Relaxed structures from a DFT study of Pt on Nb's site at the 1/2⟨111⟩ edge dislocation in Nb (Im-3m)

They can include metastable forms and reference structures, such as a clean host or a free molecule. Learned potentials proposed many of the starting structures, and made any amorphous part.

The defect in the perfect supercell (Nb215Pt), relaxed in PBEsol with the first 40 atoms held:
216
Lattice="22.6749 0 0 11.3375 20.8283 4.0084 0 0 8.0168" pbc="T T T"
Nb 14.172 0 0
Nb 15.117 0 2.672
Nb 15.117 9.257 2.672
Nb 9.448 13.886 2.672
Nb 12.282 13.886 2.672
Nb 15.117 13.886 2.672
Nb 17.951 13.886 2.672
Nb 14.172 2.314 4.008
Nb 14.172 6.943 4.008
Nb 14.172 11.571 4.008
Nb 22.675 16.2 4.008
Nb 25.509 16.2 4.008
Nb 28.344 16.2 4.008
Nb 13.227 0 5.345
Nb 13.227 9.257 5.345
Nb 10.393 13.886 5.345
Nb 13.227 13.886 5.345
Nb 16.061 13.886 5.345
Nb 18.896 13.886 5.345
Nb 24.565 18.514 5.345
Nb 27.399 18.514 5.345
Nb 12.282 11.571 6.681
Nb 15.117 11.571 6.681
Nb 20.785 16.2 6.681
Nb 23.62 16.2 6.681
Nb 26.454 16.2 6.681
Nb 29.288 16.2 6.681
Nb 14.172 9.257 8.017
Nb 11.338 13.886 8.017
Nb 14.172 13.886 8.017
Nb 17.006 13.886 8.017
Nb 25.509 18.514 8.017
Nb 13.227 11.571 9.353
Nb 16.061 11.571 9.353
Nb 21.73 16.2 9.353
Nb 24.565 16.2 9.353
Nb 27.399 16.2 9.353
Nb 30.233 16.2 9.353
Nb 23.62 18.514 10.689
Nb 26.454 18.514 10.689
Nb 5.657 0.019 0.003
Nb 8.496 0.008 0.001
Nb 11.335 0.002 0.001
Nb 1.888 2.317 1.334
Nb 4.707 2.334 1.334
Nb 7.54 2.321 1.338
Nb 10.386 2.314 1.34
Nb 13.228 2.315 1.337
Nb 16.062 2.315 1.333
Nb 18.898 2.318 1.334
Nb 21.741 2.321 1.331
Nb 7.54 6.934 1.337
Nb 10.385 6.942 1.34
Nb 13.226 6.943 1.338
Nb 23.631 4.628 2.642
Nb 3.777 0.019 2.666
Nb 6.617 -0.001 2.681
Nb 9.443 0.004 2.675
Nb 12.278 0.001 2.673
Nb 17.957 0.003 2.67
Nb 20.791 0.004 2.671
Nb 3.776 4.628 2.683
Nb 6.607 4.629 2.664
Nb 9.443 4.628 2.676
Nb 12.28 4.629 2.675
Nb 15.117 4.628 2.671
Nb 17.958 4.63 2.673
Nb 20.804 4.628 2.661
Nb 26.452 9.24 2.665
Nb 6.618 9.258 2.676
Nb 9.443 9.253 2.675
Nb 12.277 9.255 2.672
Nb 17.956 9.255 2.67
Nb 20.791 9.253 2.671
Nb 23.619 9.259 2.678
Nb 23.62 13.882 2.674
Nb 2.834 2.326 4.009
Nb 5.651 2.329 4.012
Nb 8.492 2.319 4.011
Nb 11.335 2.316 4.011
Nb 17.01 2.316 4.005
Nb 19.85 2.32 4.005
Nb 22.692 2.327 4.006
Nb 5.652 6.93 4.01
Nb 8.493 6.937 4.012
Nb 11.334 6.941 4.011
Nb 17.009 6.942 4.006
Nb 19.851 6.938 4.006
Nb 22.692 6.929 4.005
Nb 25.508 6.932 4.006
Nb 8.503 11.571 4.008
Nb 11.337 11.571 4.009
Nb 17.006 11.572 4.007
Nb 19.842 11.572 4.006
Nb 22.676 11.567 4.009
Nb 25.508 11.564 4.007
Nb 28.341 11.565 4.007
Nb 11.339 16.203 4.01
Nb 14.172 16.204 4.009
Nb 17.005 16.203 4.007
Nb 19.839 16.204 4.011
Nb 31.18 16.202 4.008
Nb 4.724 -0.001 5.339
Nb 7.553 0.004 5.346
Nb 10.388 0.003 5.347
Nb 16.067 0.003 5.344
Nb 18.9 0.004 5.342
Nb 21.726 -0.001 5.34
Nb 10.386 4.627 5.344
Nb 13.227 4.629 5.345
Nb 16.064 4.628 5.342
Nb 18.9 4.63 5.341
Nb 24.567 4.63 5.332
Nb 7.553 9.252 5.345
Nb 10.387 9.254 5.347
Nb 16.066 9.256 5.344
Nb 18.901 9.254 5.342
Nb 21.727 9.259 5.336
Nb 27.4 9.259 5.335
Nb 7.557 13.886 5.344
Nb 21.731 13.885 5.346
Nb 24.565 13.884 5.346
Nb 27.398 13.882 5.341
Nb 10.393 18.519 5.344
Nb 13.226 18.521 5.345
Nb 16.059 18.523 5.343
Nb 18.892 18.519 5.345
Nb 21.727 18.517 5.345
Nb 30.234 18.515 5.344
Nb 1.891 0.017 5.35
Nb 4.711 4.629 5.374
Nb 7.539 4.63 5.356
Nb 21.736 4.629 5.352
Nb 24.566 9.239 5.35
Nb 3.777 2.32 6.684
Nb 6.602 2.321 6.684
Nb 9.445 2.317 6.683
Nb 12.282 2.315 6.682
Nb 15.117 2.314 6.679
Nb 17.958 2.314 6.676
Nb 20.803 2.323 6.679
Nb 23.634 2.335 6.684
Nb 3.78 6.94 6.681
Nb 6.602 6.936 6.685
Nb 9.446 6.939 6.683
Nb 12.282 6.942 6.683
Nb 15.116 6.942 6.679
Nb 17.957 6.943 6.676
Nb 20.804 6.937 6.679
Nb 23.636 6.923 6.684
Nb 6.613 11.566 6.681
Nb 9.447 11.57 6.681
Nb 17.954 11.569 6.681
Nb 20.79 11.567 6.68
Nb 23.623 11.563 6.681
Nb 26.455 11.565 6.679
Nb 9.449 16.2 6.681
Nb 12.284 16.204 6.684
Nb 15.117 16.202 6.679
Nb 17.951 16.201 6.679
Nb 12.281 20.826 6.689
Nb 0.009 0.016 8.016
Nb 2.834 0.016 8.015
Nb 17.01 0.002 8.016
Nb 19.848 0.008 8.016
Pt 2.833 4.628 8.016
Nb 5.664 4.626 8.02
Nb 8.512 4.629 8.021
Nb 11.335 4.628 8.018
Nb 14.172 4.628 8.017
Nb 17.009 4.629 8.014
Nb 19.83 4.628 8.012
Nb 22.677 4.631 8.013
Nb 5.659 9.241 8.016
Nb 8.496 9.249 8.017
Nb 19.848 9.25 8.016
Nb 22.686 9.239 8.014
Nb 25.509 9.241 8.017
Nb 11.334 9.255 8.018
Nb 17.009 9.255 8.016
Nb 8.502 13.883 8.017
Nb 19.843 13.882 8.015
Nb 22.677 13.883 8.018
Nb 25.509 13.882 8.016
Nb 28.342 13.883 8.015
Nb 11.341 18.52 8.018
Nb 14.173 18.523 8.017
Nb 17.005 18.52 8.016
Nb 19.839 18.514 8.019
Nb 22.674 18.514 8.018
Nb 28.344 18.515 8.016
Nb 31.179 18.515 8.017
Nb 4.709 6.922 9.347
Nb 21.741 6.937 9.349
Nb 24.565 6.936 9.349
Nb 16.062 6.942 9.351
Nb 18.899 6.941 9.351
Nb 7.556 11.568 9.351
Nb 10.391 11.568 9.353
Nb 18.898 11.57 9.351
Nb 21.733 11.565 9.351
Nb 24.564 11.565 9.353
Nb 27.397 11.563 9.351
Nb 10.394 16.202 9.354
Nb 13.228 16.202 9.355
Nb 16.061 16.204 9.351
Nb 18.895 16.199 9.354
Nb 20.786 13.887 10.688
Nb 26.453 13.884 10.687
Nb 29.287 13.884 10.688
Nb 12.285 18.522 10.69
Nb 15.118 18.521 10.688
Nb 17.948 18.521 10.691
Nb 20.783 18.516 10.691
Nb 29.29 18.517 10.689
Nb 32.125 18.517 10.691
